DFT results

Q: What does r2SCAN+rVV10 give for Hf(OEt)4 adsorbed on hydroxylated α-Al2O3(0001), with 15.3 bridging OH per nm² (coverage 0.73 per nm², intact)?
A: The shortest bond from adsorbate Hf to surface O is 2.29 Å, the shortest donor-H-to-acceptor distance in O-H···O hydrogen bonds from the surface is 1.74 Å, the largest Δr(Hf–O) upon adsorption is 0.077 Å and the largest Δr(C–O) upon adsorption is 0.020 Å.

Task: estimate the vdW-DF2 result for Hf(NMe2)4 adsorbed on Mo(110), with half a layer of O in threefold hollows (2×1) (molecular adsorbate, areal density 0.89 nm⁻²) (remark: partly dissociated, with a bond stretched by over 18%; at best metastable, as a reacted form is lower in r2SCAN+rVV10).
Answer: shortest bond from adsorbate Hf to surface O 2.26 Å

Q: What does r2SCAN+rVV10 give for HfCp(NMe2)3 adsorbed on bare Cu2O(111) (molecular adsorbate, areal density 0.81 nm⁻²) (remark: partly dissociated, with a bond stretched by over 18%; distant slab atoms move, so it may depend on the cell's size; the surface is metastable, as it has a lower form)?
A: The shortest bond from adsorbate Hf to surface O is 2.09 Å, the shortest bond from adsorbate N to surface Cu is 1.94 Å, the largest Δr(Hf–N) upon adsorption is 0.415 Å, the largest Δr(Hf–C) upon adsorption is -0.052 Å and the largest Δr(C–N) upon adsorption is 0.040 Å.

Q: What does r2SCAN+rVV10 give for HfF<sub>4</sub> on α-cristobalite SiO<sub>2</sub>(101) with 2.4 trimethylsiloxy and 2.4 OH groups per nm² (molecular adsorbate, areal density 0.61 nm⁻²) (remark: distant slab atoms move, so it may depend on the cell's size; one of several forms of this termination)?
A: The shortest bond from adsorbate Hf to surface O is 2.31 Å, the shortest H···F hydrogen-bond distance (surface O-H donor) is 1.93 Å and the largest Δr(Hf–F) upon adsorption is 0.040 Å.

Q: What does vdW-DF2 give for HfI<sub>4</sub> on clean RuO<sub>2</sub>(110) (molecular adsorbate, areal density 0.85 nm⁻²) (remark: at best metastable, as a reacted form is lower in r2SCAN+rVV10)?
A: The shortest bond from adsorbate Hf to surface O is 2.08 Å.

Task: estimate the vdW-DF2 result for HfCl<sub>4</sub> on p(2×1)-O/W(110), 0.5 ML O in threefold hollows (molecular adsorbate, areal density 0.88 nm⁻²) (remark: partly dissociated, with a bond stretched by over 18%; at best metastable, as a reacted form is lower in r2SCAN+rVV10).
Answer: shortest bond from adsorbate Hf to surface O 2.16 Å

Task: estimate the vdW-DF2 result for Hf(OEt)4 adsorbed on Ru(0001), with a quarter layer of O in hcp hollows (2×2) (molecular adsorbate, areal density 0.57 nm⁻²).
Answer: shortest bond from adsorbate Hf to surface O 2.21 Å

Q: What does rev-vdW-DF2 give for HfI<sub>4</sub> adsorption on TiN(111) carrying a complete O overlayer in the positions of the next N plane (molecular adsorbate, areal density 1.08 nm⁻²) (remark: an idealized termination; at best metastable, as a reacted form is lower in r2SCAN+rVV10; a bond of the surface opens)?
A: The shortest bond from adsorbate Hf to surface O is 2.01 Å.